[first-order quasi-harmonic phonons in HSE06 (with r2SCAN's k-mesh correction)] ordered AlSb0.5P0.5 in P-4m2: fraction of the positive expansion contribution compensated by NTE modes (mode Grüneisen parameter γ_i < 0) at room temperature, calculated with HSE06 = 23 %
[first-order quasi-harmonic phonons in HSE06 (with r2SCAN's k-mesh correction)] SrZn2O3 in Immm: fraction of the positive expansion contribution compensated by NTE modes (mode Grüneisen parameter γ_i < 0) at room temperature, calculated with HSE06 = 0.00 %, linear thermal expansion coefficient along the a axis at room temperature (HSE06) = 17.7 ×10⁻⁶ K⁻¹, coefficient of linear thermal expansion α_b along b at room temperature calculated with the HSE06 hybrid functional = 31.3 ×10⁻⁶ K⁻¹, HSE06 linear thermal expansivity parallel to c at room temperature = -4.3 ×10⁻⁶ K⁻¹, lowest eigenvalue of the HSE06 thermal expansion tensor α_ij at room temperature = -4.3 ×10⁻⁶ K⁻¹, highest linear CTE in any direction at room temperature from HSE06 = 31.3 ×10⁻⁶ K⁻¹